Computed values

* orthorhombic B5N3P2 in Imm2: PBEsol+SOC volume 7.9 Å^3/atom
* tetragonal Sc2ZrInO in P4/mmm: DFT (LDA) volume 16.7 Å^3/atom
* rhombohedral ordered Bi2Se0.5Te2.5 in R-3m, ε_[1-100] = +1.6%, uniaxial: r2SCAN+rVV10 mean strain normal to the load axis -0.542 %
* rhombohedral NaAl2BiO6 in R3: DFT-PBEsol (remark: doubtful) direction-averaged hole mass m_h (harmonic mean) 2.959 mₑ
* rhombohedral NaLi2BiCl6 in R3: DFT (r2SCAN) ΔH_f -1.71 eV atom⁻¹
* trigonal InGa2PSb2 in P3m1, at the lattice parameters of InGa2PAs2: DFT-PBEsol density of states within about 0.2 eV of the Fermi energy 0.135 states/eV per atom
* GaAl2P2As in P3m1, +2.25% biaxial strain in the (0001) plane: M06-SX calculated minimum vertical band gap 2.173 eV
* rhombohedral MgLa2SiO6 in R-3: DFT (r2SCAN) lowest zone-centre optic mode frequency (negative when imaginary) 44.23 1/cm, average high-frequency dielectric constant 4.362, static refractive index n(0) averaged over directions 2.089, optical birefringence (extraordinary minus ordinary) -0.018
* orthorhombic Au3Zn2Al in Cmmm, P = 10 GPa: DFT-PBEsol volume 14.6 Å^3/atom
* CdGa2GeAs4 in I-42m: hybrid DFT (HSE06) calculated energy gap 0.79 eV
* rhombohedral ordered Mg0.75Zn0.25S0.5Se0.5 in R3m: r2SCAN+D3(BJ) lowest zone-centre optic mode frequency (negative when imaginary) 41.81 1/cm, average high-frequency dielectric constant 4.426, static refractive index n(0) averaged over directions 2.104, optical birefringence (extraordinary minus ordinary) -0.024
* tetragonal Zr8FeNiCo2 in P422: WC (remark: doubtful: it includes the strain energy of another functional's geometry) ΔH_f -0.28 eV atom⁻¹
* trigonal Ge2Y2S5 in P-3m1: DFT (LDA) elastic stiffness constant C13 26.40 GPa, elastic stiffness constant C33 67.22 GPa, elastic stiffness constant C44 15.45 GPa, Poisson's ratio (Hill) 0.279
* Pb5SnS4Se2 in P-3m1: SevenNet-l3i5 (machine-learned potential) modulus of rigidity (Hill average) 23.32 GPa, modulus of elasticity (Hill average) 60.62 GPa, elastic stiffness constant C11 80.29 GPa, elastic stiffness constant C12 31.15 GPa, elastic stiffness constant C13 40.69 GPa, elastic stiffness constant C33 69.19 GPa
* tetragonal Li2CdSiSe4 in I-42m: LMBJ direction-averaged hole mass m_h (harmonic mean) 1.520 mₑ
* monoclinic In2ZnSnN4 in Pm: HSEsol calculated minimum vertical band gap 0.533 eV
* orthorhombic ordered LaBr2I0.5Cl0.5 in Amm2, P = 4 GPa: DFT (r2SCAN) volume 28.7 Å^3/atom
* rhombohedral CaMgPCl in R-3m: vdW-DF3-opt1 ΔH_f -1.64 eV atom⁻¹
* orthorhombic Zr3VCN in Imm2: DFT (r2SCAN) lowest zone-centre optic mode frequency (negative when imaginary) 152.1 1/cm
* trigonal La2Au in P-3m1, at the lattice parameters of La2Ir: DFT (r2SCAN) (remark: doubtful) average Fermi velocity 2.304 10⁵ m/s, in-plane Drude plasma frequency 3.409 eV, direction-averaged resistivity scaling figure of merit (ρ_0λ) 14.65 10⁻¹⁶ Ω m²
* tetragonal LiAgGa2Te4 in I-4: DFT-PBEsol volume 29.5 Å^3/atom
* orthorhombic Zn2PbO4 in Cmmm: SevenNet-0 (machine-learned potential) lowest zone-centre optic mode frequency (negative when imaginary) 65.14 1/cm
* 2H-WS2 in P63/mmc, -4.5% uniaxial strain along [1-100], other dimensions held: DFT (LDA) strain energy per atom 32.09 meV atom⁻¹, uniaxial stress σ (positive in tension) -13.84 GPa
* monoclinic InGa2Te2Se in Cm, under biaxial strain of +3% in the (001) plane: rVV10 lowest zone-centre optic mode frequency (negative when imaginary) 32.42 1/cm
* orthorhombic ZrWSi in Pnma: DFT (r2SCAN) density of states within about 0.4 eV of the Fermi energy 0.386 states/eV per atom
* hexagonal ScNi2Al in P6_3/mmc: LAK volume 14.9 Å^3/atom
* cubic NaRa2O6Br in Fm-3m, under biaxial strain of -1% in the (001) plane: PET-MAD-S 1.6+D3(BJ) (machine-learned potential) volume 13.8 Å^3/atom
* NbIrLi in P-62m: PET-OMat-S (machine-learned potential) bulk elastic modulus 165 GPa
* rhombohedral Ir3Au in R-3m: SevenNet-0 (machine-learned potential) (remark: without LO-TO splitting) maximum zone-center phonon frequency (no LO-TO splitting) 140 1/cm
* Sr2ZrSnO6 in Pm: r2SCAN+rVV10 ΔH_f -2.91 eV atom⁻¹
* trigonal Mg2HgSSe2 in P3m1: DFT-PBEsol ΔH_f -0.91 eV atom⁻¹
* orthorhombic RhPdZnGa in Cmm2: r2SCAN+SOC volume 13.8 Å^3/atom